DFT results

According to HSE06 hybrid DFT, an Ag atom occupying a Si lattice site (Ag_{Si}) in 4H-CSi (4H polytype, charge -2, spin 1/2, on the hexagonal site of Si, about C1 symmetry, nucleus: Si with 4 C at 1.83 to 1.90 Å, 4.94 Å from the atom with the most spin) (remark: rough, as it's sensitive to the k-mesh; the isotropic part lacks core polarization) has a principal ²⁹Si hyperfine value (smallest in size) of 15.7 MHz, a principal ²⁹Si hyperfine value (middle in size) of 18.0 MHz and a principal ²⁹Si hyperfine value (largest in size) of 18.5 MHz.